Computed values

MgZn2O3 in P63mc, neutral Mg monovacancy, 48-site supercell; r2SCAN; mean radial displacement of the defect's first coordination shell (positive outward) 0.217 Å; largest displacement magnitude among host-lattice atoms 0.234 Å
CsLuS2 in P63/mmc, neutral S monovacancy, 32-site supercell; PBEsol; mean radial displacement of the defect's first coordination shell (positive outward) 0.078 Å; largest displacement magnitude among host-lattice atoms 0.078 Å
CdZnSeTe in P3m1, neutral Se monovacancy, 36-site supercell; PBE; mean radial displacement of the defect's first coordination shell (positive outward) -0.287 Å; largest displacement magnitude among host-lattice atoms 0.692 Å
BeCo2Si in Fm-3m, neutral Be vacancy, 32-atom cell; PBEsol; mean radial displacement of the defect's first coordination shell (positive outward) 0.008 Å; largest displacement magnitude among host-lattice atoms 0.022 Å
In3Ga2As5 in Cm, neutral Ga-on-In antisite (site 2 of 3), 30-atom cell; r2SCAN; mean radial displacement of the defect's first coordination shell (positive outward) -0.137 Å; largest displacement magnitude among host-lattice atoms 0.169 Å
Li2RhGa in F-43m, neutral Li monovacancy (next to 4 Li and 4 Rh), 32-site supercell; PBEsol; mean radial displacement of the defect's first coordination shell (positive outward) -0.107 Å; largest displacement magnitude among host-lattice atoms 0.121 Å
ordered Mg0.5Hg0.5F2 in Cmmm, neutral Hg-on-Mg antisite defect, in-plane biaxial strain of -0.8%, (100)-oriented ({110} in the tetragonal setting), supercell size 24 atoms; PBE; mean radial displacement of the defect's first coordination shell (positive outward) 0.242 Å; largest displacement magnitude among host-lattice atoms 0.496 Å
β-manganese(II) pyrovanadate in C2/m, neutral O monovacancy (2-fold site), 33-site supercell; PBE; mean radial displacement of the defect's first coordination shell (positive outward) 0.440 Å; largest displacement magnitude among host-lattice atoms 0.444 Å
GaAl3PAs3 in R3m, neutral Al-on-P antisite defect, 32-site supercell; PBE; mean radial displacement of the defect's first coordination shell (positive outward) 0.103 Å; largest displacement magnitude among host-lattice atoms 0.188 Å
MnNiTi2O6 in R3, neutral Ti monovacancy (3-fold site), 40-site supercell; PBE; mean radial displacement of the defect's first coordination shell (positive outward) 0.263 Å; largest displacement magnitude among host-lattice atoms 0.278 Å
NbWMoSi6 in I4mm, neutral Mo-on-W antisite, 36-atom cell; PBE; mean radial displacement of the defect's first coordination shell (positive outward) -0.004 Å; largest displacement magnitude among host-lattice atoms 0.005 Å
ZnSnAsSb in R3m, neutral As-on-Sn antisite, 28-atom cell; PBEsol; mean radial displacement of the defect's first coordination shell (positive outward) -0.096 Å; largest displacement magnitude among host-lattice atoms 0.102 Å